First-principles data

1. Y2CuSn6 (Cmmm): DFT (r2SCAN) per-atom electron population of the occupied Sn(5p) states 2.7, centroid of the occupied Sn 5p PDOS (EF = 0) -3.01 eV
2. MnCoRhGe (F-43m): r²SCAN + spin-orbit coupling orbital magnetic moment of manganese with spins along the a axis 0.016 Bohr magnetons, orbital magnetic moment of cobalt with spins along the a axis 0.033 Bohr magnetons, orbital magnetic moment of rhodium with spins along the a axis -0.007 Bohr magnetons
3. monoclinic Bi₂NiRhO₆ (P2₁/c, No. 14): r²SCAN+U net magnetization 0.097 T, spin polarization of the density of states at the Fermi level 75 %
4. monoclinic Sc₂Ni₂Zn₃ (C2/m, No. 12): DFT (r2SCAN) Sc-3d N(EF) per eV per Sc atom 0.77, Ni-3d N(EF) per eV per Ni atom 0.32, Zn-3d N(EF) per eV per Zn atom 0.013
5. monoclinic AgPd₂Br₆ (C2/c, No. 15): r²SCAN+rVV10 minimum Pd–Br interatomic distance 2.45 Å, minimum Ag–Br interatomic distance 2.62 Å
6. tetragonal SrGeN (P4/nmm, No. 129): DFT (r2SCAN) minimum Ge–N interatomic distance 1.82 Å, minimum Sr–N interatomic distance 2.57 Å
7. orthorhombic W₂RhPt₅ (Amm2, No. 38): DFT (r2SCAN) ε1 at 633 nm 5.8, ε″(633 nm) 36
8. monoclinic C₄H₆O₄Zn (P2₁/c, No. 14): r²SCAN+rVV10 shifted to the HSE06 gap E_onset (direct absorption, α = 1/μm) 7.09 eV, theoretical absorption onset relative to the band gap 0.17 eV, E_onset (direct absorption, α = 10/μm) 7.32 eV, direct optical absorption coefficient α at λ = 589 nm 0.00 per μm, ideal PCE at 0.5 μm absorber thickness (direct transitions only) 0.0 %
9. monoclinic La₃Fe₂In₃ (C2/m, No. 12): DFT (r2SCAN) elastic tensor component C11 87.3 GPa, elastic tensor component C12 55.2 GPa, elastic tensor component C13 15.1 GPa, elastic tensor component C22 101 GPa, elastic tensor component C23 43.9 GPa, elastic tensor component C33 83.5 GPa
10. monoclinic AgCuInF₆ (C2/c, No. 15): DFT (r2SCAN) elastic tensor component C44 14.0 GPa, elastic tensor component C55 12.8 GPa, elastic tensor component C66 14.4 GPa, elastic tensor component C15 2.3 GPa, elastic tensor component C25 -8.9 GPa, elastic tensor component C35 -1.0 GPa
11. trigonal Nb₃V₈In (P3m1, No. 156): DFT (r2SCAN) nearest-neighbour V–V distance 2.48 Å, minimum Nb–V interatomic distance 2.91 Å, minimum V–In interatomic distance 2.97 Å
12. tetragonal FePd₆Ga (P4/mmm, No. 123): DFT (r2SCAN) cell volume per atom 14.5 A^3/atom
13. tetragonal CaPd₄Pt₂ (I4/mmm, No. 139): DFT (r2SCAN) Vzz at the Ca nucleus 1.49 ×10²¹ V/m², ηQ(Ca) 0.00, absolute value of eQV_zz/h at the calcium nucleus 1.47 MHz, maximum calcium nuclear quadrupole resonance (NQR) frequency 0.315 MHz, Vzz at the Pd nucleus 4.13 ×10²¹ V/m², ηQ(Pd) 0.72
14. orthorhombic BaCu₅As₃ (Cmcm, No. 63): DFT (r2SCAN) CIELAB lightness L* 70, color coordinate a* -4, color parameter b* -4, CIELAB chroma 6
15. monoclinic CsVO(SO₄)₂ (P2₁/c, No. 14): DFT (r2SCAN) elastic tensor component C11 35.8 GPa, elastic tensor component C12 9.8 GPa, elastic tensor component C13 16.7 GPa, elastic tensor component C22 46.3 GPa, elastic tensor component C23 20.8 GPa, elastic tensor component C33 49.5 GPa
16. triclinic C₁₅H₁₀O₂ (P1̄, No. 2): r²SCAN+rVV10 per-atom electron population of the occupied C(2p) states 2.8, VBM-referenced center of mass of the occupied C 2p partial DOS -5.26 eV, per-atom electron population of the occupied H(1s) states 0.7, VBM-referenced center of mass of the occupied H 1s partial DOS -6.22 eV, per-atom electron population of the occupied O(2p) states 4.5, VBM-referenced center of mass of the occupied O 2p partial DOS -4.84 eV
17. monoclinic Ta₄WSe₁₀ (Cm, No. 8): r²SCAN+rVV10 cell volume per atom 21.9 A^3/atom
18. cubic V₆PdSn (Pm3̄, No. 200): DFT (r2SCAN) 400–700 nm absorption cross section per volume of a sphere in water in the small-particle limit 12 μm²/μm³, 700–1350 nm absorption cross section per volume of a sphere in water in the small-particle limit 3.4 μm²/μm³
19. tetragonal Pd₄CuSb₂ (P4/mmm, No. 123): DFT (r2SCAN) CIELAB lightness L* 72, color coordinate a* 8, color parameter b* 18, CIELAB chroma 19
20. tetragonal ZrCr₂Al₄ (I4/mmm, No. 139): DFT (r2SCAN) imaginary dielectric function ε2 (interband only) at 0.5 eV 58, imaginary dielectric function ε2 (interband only) at 0.75 eV 39, imaginary dielectric function ε2 (interband only) at 1 eV 28, imaginary dielectric function ε2 (interband only) at 1.25 eV 25, imaginary dielectric function ε2 (interband only) at 1.5 eV 25, imaginary dielectric function ε2 (interband only) at 2 eV 22
21. monoclinic caesium manganate (Cc, No. 9): r²SCAN+U shifted to the HSE06 gap nb(589 nm) 2.03, real part of the refractive index at 589 nm with the electric field 33° off the a axis 2.17, index of refraction at 589 nm for light polarized 33° from the c-axis 2.34
22. tetragonal MnAl₂Te₄ (P4̄2m, No. 111): r²SCAN+rVV10 elastic tensor component C11 54.1 GPa, elastic tensor component C12 36.7 GPa, elastic tensor component C13 25.1 GPa, elastic tensor component C33 48.8 GPa, elastic tensor component C44 20.9 GPa, elastic tensor component C66 32.4 GPa
23. BaAg2AlS4 (I222): DFT (r2SCAN) ε1 at 633 nm 3.4, ε″(633 nm) 2.1
24. monoclinic Ag₃GaAl₂ (P2₁/m, No. 11): DFT (r2SCAN) Ag-4d N(EF) per eV per Ag atom 0.051, Ga-4s N(EF) per eV per Ga atom 0.14, Ga-4p N(EF) per eV per Ga atom 0.24, Al-3p N(EF) per eV per Al atom 0.26